PBE+D3(BJ) predicts that ordered SnS0.5Se1.5 (P3m1, trigonal) has a formation energy of -0.40 eV atom⁻¹.
PBE predicts that Pd3PtGeSi3 (Pm, monoclinic) (remark: doubtful: it includes the strain energy of another functional's geometry) has a formation energy of -0.53 eV atom⁻¹.
PBEsol predicts that MnPd (P-6m2) (remark: not the ground state) has a formation energy of 0.12 eV atom⁻¹.
PBE predicts that Mn3SnC (P-4m2) has a formation energy of -0.04 eV atom⁻¹.
PBEsol predicts that MoZrO5 (Pm, monoclinic) has a formation energy of -2.56 eV atom⁻¹.
PBEsol gives GeTaCSn (P3m1, trigonal) a formation energy of 0.37 eV atom⁻¹.
MACE-MPA-0 (machine-learned potential) gives Ta3Si4C5Ge2 (Cm, monoclinic) a formation energy of 0.09 eV atom⁻¹.
PBE gives InGaNAs (R3m) a formation energy of 0.21 eV atom⁻¹.
LDA gives Nb7HfN8 (P2/m, monoclinic) a formation energy of -1.75 eV atom⁻¹.
PBE+D3(BJ) predicts that ZnSrAsI (Pmm2, orthorhombic) has a formation energy of -0.73 eV atom⁻¹.
SCAN predicts that AlIn2N2As (Imm2, orthorhombic) (remark: doubtful: it includes the strain energy of another functional's geometry) has a formation energy of -0.38 eV atom⁻¹.
PBEsol predicts that TiSi4C5 (Imm2) has a formation energy of -0.17 eV atom⁻¹.
LAK gives MoPtS2Te2 (P3m1, trigonal) (remark: doubtful: it includes the strain energy of another functional's geometry) a formation energy of -0.19 eV atom⁻¹.
PBE predicts that Cu2Ru3 (P-3m1, trigonal) has a formation energy of 0.80 eV atom⁻¹.
r²SCAN gives MgZn2O3 (Cmc21) (remark: doubtful: it includes the strain energy of another functional's geometry) a formation energy of -2.08 eV atom⁻¹.
TPSS predicts that ZrHf2CN (R3m, rhombohedral) has a formation energy of -1.16 eV atom⁻¹.